With LDA, we obtain for monoclinic MgHfTa2O8 in #3 a directionally averaged hole effective mass (harmonic mean) of 2.150 mₑ.
Calculations on rhombohedral MgCdZn2O4 in #160 with GGA-PBE yield a directionally averaged hole effective mass (harmonic mean) of 0.580 mₑ.
Calculations on tetragonal KAlF4 in #119 (on the lattice of KGaF4) with r²SCAN (remark: doubtful) yield a directionally averaged hole effective mass (harmonic mean) of 3.947 mₑ.
Calculations on α-PbO in P4/nmm (+2.25% biaxial strain in the (001) plane, other dimensions held) with vdW-DF-cx (remark: doubtful) yield a directionally averaged hole effective mass (harmonic mean) of 2.783 mₑ.
Calculations on InAlO3 in P63/mmc with LDA yield a directionally averaged hole effective mass (harmonic mean) of 1.448 mₑ.
Calculations on trigonal SnCdHgSe3 in #156 with GGA-PBEsol (remark: doubtful: the gap is so narrow that the bands may be inverted) yield a directionally averaged hole effective mass (harmonic mean) of 0.530 mₑ.
Calculations on SnC2Si9 in P3 (+1% biaxial strain in the (0001) plane) with GGA-PBE yield a directionally averaged hole effective mass (harmonic mean) of 0.329 mₑ, a ΔE vs. the undeformed cell of 2.786 meV per atom and a ⟨σ∥⟩ (tension positive) of 2.577 GPa.
Calculations on Sc3AlN4 in P-43m (-0.75% uniaxial strain along [110]) with GLLB-SC yield a directionally averaged hole effective mass (harmonic mean) of 2.665 mₑ.
Calculations on trigonal ordered MoS1.75Se0.25 in #156 (at 3 GPa) with optB88-vdW yield a directionally averaged hole effective mass (harmonic mean) of 0.791 mₑ.
Calculations on triclinic CaZnPt2F12 in #2 with GGA-PBE (remark: doubtful) yield a directionally averaged hole effective mass (harmonic mean) of 4.801 mₑ.
With GGA-PBEsol, we obtain for rhombohedral ordered Ge0.6Si0.4 in #166 (remark: doubtful: the gap is so narrow that the bands may be inverted) a directionally averaged hole effective mass (harmonic mean) of 0.109 mₑ.
Calculations on tetragonal BaFCl in #129 with PW91 yield a directionally averaged hole effective mass (harmonic mean) of 1.476 mₑ.
Calculations on cubic TiSiO4 in #216 (on the lattice of SnSiO4) with r²SCAN (remark: doubtful) yield a directionally averaged hole effective mass (harmonic mean) of 1.719 mₑ.
With GGA-PBEsol, we obtain for monoclinic ZnWO4 in #13 (+0.5% biaxial strain in the (001) plane) a directionally averaged hole effective mass (harmonic mean) of 2.071 mₑ.
Calculations on orthorhombic HfSn2GeO8 in #35 with LDA yield a directionally averaged hole effective mass (harmonic mean) of 1.538 mₑ.
With GGA-PBE, we obtain for Mg2SnTiO6 in P4mm (remark: doubtful) a directionally averaged hole effective mass (harmonic mean) of 4.259 mₑ.
With GGA-PBEsol, we obtain for orthorhombic Pb2ScNbO6 in #38 (+0.5% uniaxial strain along [100]) a directionally averaged hole effective mass (harmonic mean) of 0.575 mₑ, a ΔE vs. the undeformed cell of 0.154 meV per atom and a σ_uniaxial (tensile > 0) of 0.873 GPa.
With LDA, we obtain for trigonal AlBN2 in #156 (-2% biaxial strain in the (0001) plane) a directionally averaged hole effective mass (harmonic mean) of 0.886 mₑ.
Calculations on cubic Sr2HfGeO6 in #225 (on the lattice of Sr2HfSnO6) with revTPSS (remark: doubtful) yield a directionally averaged hole effective mass (harmonic mean) of 1.202 mₑ.
Calculations on Pb2GaSbO6 in P4/mmm with GGA-PBE (remark: doubtful) yield a directionally averaged hole effective mass (harmonic mean) of 0.917 mₑ.
With r²SCAN, we obtain for monoclinic ordered In0.625Ga0.375Te in #5 a directionally averaged hole effective mass (harmonic mean) of 0.280 mₑ.
With GGA-PBE, we obtain for tetragonal Hf3SnO8 in #121 a directionally averaged hole effective mass (harmonic mean) of 1.538 mₑ.
With GGA-PBEsol, we obtain for Al3PAsSb in Imm2 a directionally averaged hole effective mass (harmonic mean) of 0.239 mₑ, an arithmetic mean of the Voigt and Reuss shear moduli of 36.41 GPa, a Young's modulus E in the Hill approximation of 92.90 GPa, a ν (Hill average) of 0.276 and an estimated Vickers hardness (empirical correlation) of 5.498 GPa.
With revPBE+D3(BJ), we obtain for trigonal CdZn2S3 in #156 (-3.6% uniaxial strain along [1-100], other dimensions held) a directionally averaged hole effective mass (harmonic mean) of 0.548 mₑ.
With LDA (VWN), we obtain for PbSnO3 in Pm-3m (at 5 GPa) (remark: doubtful) a directionally averaged hole effective mass (harmonic mean) of 1.336 mₑ.
With GFN1-xTB (tight binding), we obtain for W3MoS4Se4 in Pm (+1.5% uniaxial strain along [010], other dimensions held) a directionally averaged hole effective mass (harmonic mean) of 0.743 mₑ, a ΔE vs. the undeformed cell of 2.145 meV per atom and a σ_uniaxial (tensile > 0) of 2.512 GPa.
With GGA-PBEsol, we obtain for Cs2PbSe3 in C2/m (on the lattice of Cs2SnSe3) (remark: doubtful) a directionally averaged hole effective mass (harmonic mean) of 0.449 mₑ.
With LDA, we obtain for trigonal Y2InN3 in #164 a directionally averaged hole effective mass (harmonic mean) of 0.438 mₑ.
Calculations on tetragonal PbCdTe2 in #140 with GGA-PBE (remark: doubtful: the gap is so narrow that the bands may be inverted) yield a directionally averaged hole effective mass (harmonic mean) of 1.008 mₑ.
Calculations on orthorhombic Zn4SSe2Te in #25 with GLLB-SC yield a directionally averaged hole effective mass (harmonic mean) of 0.296 mₑ.
Calculations on BaPbHf2O6 in Pmm2 with MS2 (remark: doubtful) yield a directionally averaged hole effective mass (harmonic mean) of 1.587 mₑ.
With PBE+D3(BJ), we obtain for monoclinic ordered Mo0.5W0.5S2 in #12 (+1% biaxial strain in the (100) plane) a directionally averaged hole effective mass (harmonic mean) of 0.643 mₑ, a ΔE vs. the undeformed cell of 2.905 meV per atom and a ⟨σ∥⟩ (tension positive) of 2.816 GPa.